With ωB97M-V/SMD//B3LYP-D4, we obtain for the first intermediate in the aqueous cleavage of the Ge-O bond of GeF3-OSi(OH)3 (a cluster model of a silicate of Ge) by H3PO4 (3 further explicit waters, etchant at 1 mol/L, associative path; at this point: adduct) a Ge–O(leaving group) Wiberg bond index of 0.77, a partial charge on the central Ge from IAO population analysis of 1.93 e and an IAO partial charge of the leaving oxygen atom of -0.97 e. With ωB97M-V/SMD//B3LYP-D4, we obtain for the initial intermediate in aqueous-phase Ge–O bond breaking by H$_{3}$PO$_{4}$ in the Ge(OH)$_{3}$–OGe(OH)$_{3}$ cluster model of GeO$_{2}$ (1 further explicit water, etchant at 1 mol/L, associative path; at this point: adduct) a Ge–O(leaving group) Wiberg bond index of 0.69, a partial charge on the central Ge from IAO population analysis of 1.75 e and an IAO partial charge of the leaving oxygen atom of -0.94 e. Calculations on the first transition state in the aqueous cleavage of the Ge-O bond of Ge(OH)3-OSiH3 (a cluster model of SiGe's oxide) by HF2⁻ (4 further explicit waters, etchant at 1 mol/L, associative path; at this point: Ge-F forms) with ωB97M-V/SMD//B3LYP-D4 yield a Ge–O(leaving group) Wiberg bond index of 0.69, a partial charge on the central Ge from IAO population analysis of 1.75 e, an IAO partial charge of the leaving oxygen atom of -0.99 e and a Wiberg bond order (WBO) of the forming germanium–fluorine bond of 0.15. Calculations on the second intermediate in the aqueous cleavage of the Ge-O bond of GeF3-OSi(OH)3 (a cluster model of a silicate of Ge) by HF2⁻ (3 further explicit waters, etchant at 1 mol/L, associative path; at this point: adduct) with ωB97M-V/SMD//B3LYP-D4 yield a Ge–O(leaving group) Wiberg bond index of 0.57, a partial charge on the central Ge from IAO population analysis of 1.85 e and an IAO partial charge of the leaving oxygen atom of -0.98 e. Calculations on the intermediate in the aqueous cleavage of the Ge-O bond of GeH3-OH by water (3 further explicit waters, in pure water, associative path; at this point: adduct) with ωB97M-V/SMD//B3LYP-D4 yield a Ge–O(leaving group) Wiberg bond index of 0.52, a partial charge on the central Ge from IAO population analysis of 0.80 e and an IAO partial charge of the leaving oxygen atom of -0.72 e. Calculations on the TS2 structure on the Ge–O cleavage pathway of Ge(OH)$_{3}$-OGe(OH)$_{3}$ (a molecular model of GeO$_{2}$) reacting with H$_{3}$PO$_{4}$ in water (2 further explicit waters, etchant at 1 mol/L, associative path; at this point: H transfer) with ωB97M-V/SMD//B3LYP-D4 yield a Ge–O(leaving group) Wiberg bond index of 0.43, a partial charge on the central Ge from IAO population analysis of 1.74 e and an IAO partial charge of the leaving oxygen atom of -0.86 e.